ωB97M-V with measured sublimation enthalpies run on reaction Ni(acac)2(g) + 3 N2H4(g) → Ni(s) + 6 HCN(g) + 4 CO(g) + 10 H2(g), acac: acetylacetonate (remark: this method missed its lab check) finished: ΔH_rxn(298 K) = 9.20 eV
CCSD(T) with measured sublimation enthalpies and rev-vdW-DF2's formation energy of the solid run on reaction MoI₄(g) + 4 SiH₃Cl(g) → MoSi₂(s) + 2 SiCl₂(g) + 6 H₂(g) + 2 I2(g), per MoI₄ consumed finished: ΔH_rxn(298 K) = 1.42 eV
ωB97M-V with measured sublimation enthalpies run on reaction W((CH3)3CN)2(N(CH3)2)2(g) + 6 O2(g) → W(s) + 12 CO(g) + 15 H2(g) + 2 N2(g) (remark: this method missed its lab check) finished: ΔH_rxn(298 K) = -11.04 eV
ωB97M(2) with measured sublimation enthalpies and rev-vdW-DF2's formation energy of the solid run on overall reaction TiF₄ (g) + 3Si₂H₆ (g) → TiSi₂ (s) + SiF₄ (g) + 3H₂ (g) + 3SiH₄ (g) (remark: the same calculation in ωB97M-V missed its lab check) finished: ΔH_rxn(298 K) = -2.89 eV